r²SCAN+rVV10 predicts that neutral indium on the tellurium site (In_{Te}) (site 4 of 6) in a sheet of BiIn2SbTe6 (20-atom cell, from the pure elements) has a defect formation energy of 1.7 eV.
r²SCAN+D3(BJ)-ATM predicts that a scandium-for-zirconium substitution (Sc_{Zr}) in double perovskite MgLa2ZrO6 (1 in 4) has a substitution energy of 2.7 eV.
r²SCAN+rVV10 predicts that the (010) Zr2CoGe2 surface (C2/m, #12) (3.9 Å film) has a density of states within about 0.2 eV of the Fermi level of 0.980 states/eV per atom.
MS-PBEl predicts that Pb substituting for Sn in Sr3Ru4Sn4 (I-43m) (12.5% Pb) has a density of states within about 0.4 eV of the Fermi level of 0.677 states/eV per atom.
DFT (PBEsol) gives HfTiGe4 (C2/m) (remark: without LO-TO splitting) a top optical phonon of 239 cm-1.
hybrid DFT (HSE06) gives the (11-20) surface of CdZn3Se2Te2 (P3m1) (6.3 Å film) a surface energy of 0.2 J/m2.
hybrid DFT (HSE06) gives the (110) surface of Zr3Fe (P4/mmm) (9.0 Å film) (remark: doubtful) a work function of 4.0 eV.
MS1 gives a sheet of Y2CI2 (P-3m1) (2 layers) an ionization energy of 5.2 eV.